Simulation summary

r2SCAN gives MgHf2Ti (space group P4/mmm, tetragonal) a real part of the relative permittivity at 633 nm of -4.6 and an absorptive part ε2 of the complex permittivity for 633 nm light of 23. r2SCAN+rVV10 shifted to the HSE06 gap gives La4N2Se3 (space group C2/c, monoclinic) a calculated energy difference ΔE (absorption onset minus band gap) of 0.18 eV, an optical absorption edge at 10 μm⁻¹ (direct transitions only) of 3.35 eV, a direct optical absorption coefficient α at λ = 589 nm of 0.00 per μm and a photovoltaic efficiency limit of a 0.5 μm film from direct optical transitions of 10.4 %. r2SCAN predicts that Sr3RuO6 (space group P1) has a C11 of 161 GPa, a C12 of 73.8 GPa, a C13 of 68.1 GPa, a C22 of 169 GPa, a C23 of 68.8 GPa and a C33 of 173 GPa. r2SCAN gives Ni3PdGe4 (space group Pm, monoclinic) an imaginary part of the interband dielectric function at 0.5 eV of 46, an imaginary part of the interband dielectric function at 0.75 eV of 27, an imaginary part of the interband dielectric function at 1 eV of 22, an imaginary part of the interband dielectric function at 1.25 eV of 23, an imaginary part of the interband dielectric function at 1.5 eV of 24 and an imaginary part of the interband dielectric function at 2 eV of 23. r2SCAN predicts that Ca2Pd4AuSb3 (space group P-4m2, tetragonal) has a bare conduction-electron plasma energy Ep of 4.41 eV, a lowest principal unscreened plasma frequency of 3.42 eV, a position of the lowest plasmon resonance of 12.66 eV, a LSPR quality factor −ε′/ε″ (λ = 633 nm) of 0.64, a solar absorptance αs (opaque) of 40 % and a visible light transmission (VLT) through a 10 nm film of 44 %. r2SCAN predicts that LaY2AlO (space group P4/mmm, tetragonal) has a lightness (L*) of 81, a CIELAB a* of 2, a color parameter b* of 3 and a metric chroma C*ab of 3. r2SCAN gives Ti2Pd5Pt (space group Pbam, orthorhombic) an absorption cross section per particle volume (C_abs/V) for a small sphere immersed in water, 400 to 700 nm of 7.8 μm²/μm³ and an absorption cross section per particle volume (C_abs/V) for a small sphere immersed in water, 700 to 1350 nm of 1.8 μm²/μm³. r2SCAN gives Sr5YZn6 (space group Cmmm, orthorhombic) a C44 of 22.4 GPa, a C55 of 23.5 GPa and a C66 of 15.5 GPa. r2SCAN+rVV10 predicts that RbHg2InCl8 (space group P-1, triclinic) has an In 5p orbital occupancy per atom of 1.4, a Cl 3p orbital occupancy per atom of 5.5 and a band center ε_3p − E_VBM of occupied Cl states of -1.47 eV. r2SCAN+rVV10 gives Ag3Bi2GeTe6 (space group C2/m, monoclinic) a formation energy per atom of -0.13 eV atom⁻¹. r2SCAN gives Li3MnTi2S6 (space group C2/m, monoclinic) a nearest-neighbour bond length d(Ti–S) of 2.43 Å, a nearest-neighbour bond length d(Li–S) of 2.52 Å and a nearest-neighbour bond length d(Mn–S) of 2.54 Å. r2SCAN predicts that NaAc2TaO6 (space group P21/c) has a sodium electric field gradient (Vzz) of -0.26 ×10²¹ V/m², an asymmetry parameter of the electric field gradient at Na of 0.81, a magnitude of CQ(Na) of 0.652 MHz, a maximum sodium nuclear quadrupole resonance (NQR) frequency of 0.360 MHz, an actinium electric field gradient (Vzz) of -24.9 ×10²¹ V/m² and an asymmetry parameter of the electric field gradient at Ac of 0.13. r2SCAN predicts that LiSrEuPoO6 (space group Pc, monoclinic) has a formation energy per atom of -2.12 eV atom⁻¹. r2SCAN+rVV10 gives K3Gd(C2O4)3·3H2O (space group P-1) a shear modulus of 12.9 GPa, a modulus of elasticity of 34.0 GPa, a Poisson's ratio of 0.32, a theoretical density of 2.71 g/cm3, a hydrostatic bulk modulus of 30.5 GPa and an A^U of 1.4. r2SCAN predicts that Ni2TaGa (space group P63/mmc, hexagonal) has a resistivity × MFP, worst axis of 27.8 ×10⁻¹⁶ Ω m² and a current spin polarization of 16 %. r2SCAN gives LaCu2 (space group I41/amd, tetragonal) an average La Bader charge of 1.43 e and an average Cu Bader charge of -0.72 e.